Calculated properties

trigonal TaSn₄S₇Se₃ [#156] was studied in rev-vdW-DF2, where its ΔHf equals -0.54 eV per atom.
Within GFN1-xTB (tight binding), orthorhombic GeSi₅ [#21] is found to have an average volume per atom of 22.4 Å3/atom.
Within DFT (PBEsol), monoclinic AuAs₃O₈ [#12] (remark: doubtful) is found to have a static dielectric constant of 8.5.
Within DFT (r2SCAN), monoclinic ordered Sn₁.₅Si₁.₅N₄ [#6] is found to have an average volume per atom of 13.3 Å3/atom.
Within DFT (r2SCAN), tetragonal RbSnTe₂ [#140] is found to have an average volume per atom of 37.6 Å3/atom.
Within AM05, orthorhombic HfNbLiCuSn₄ [#25] (keeping the HfZrLiCuSn₄ lattice) is found to have a near-Fermi-level density of states (DOS, window half-width ≈ 0.2 eV) of 0.281 states/eV per atom.
Within HSE06+D3, orthorhombic C₂H₄S₂ [#33] is found to have a computed min. direct gap of 3.308 eV.
Within DFT (PBEsol), tetragonal Li₃AgSc₈Ni₄ [#139] is found to have a computed electronic band gap of 0.00 eV.